am-InGaZnO4, O atom (bonded to 1 In, 1 Ga and 1 Zn; to 1 In, 1 Ga and 2 Zn without the defect; 3.62 Å from the defect) at interstitial H (charge -1; as a hydroxyl; nearest metals Zn at 2.4 Å, Ga at 2.5 Å, Ga at 2.5 Å, In at 2.7 Å and Zn at 3.2 Å) | r2SCAN (remark: such values missed their lab check; a learned potential made the glass; metals trap two of the electrons, and in HSE06 such forms are almost never as stable as charge +1; includes a lasting rearrangement of the glass) | ¹⁷O quadrupolar coupling constant C_Q: -3.05 MHz | asymmetry η_Q of the quadrupole coupling tensor: 0.74